Calculated properties

With HISS, we obtain for a neutral Sr-site vacancy (V_Sr) in tetragonal IrSrSi [P4/nmm] (simulation box of 24 atoms) a DOS within ~0.4 eV of EF of 0.413 states/eV per atom.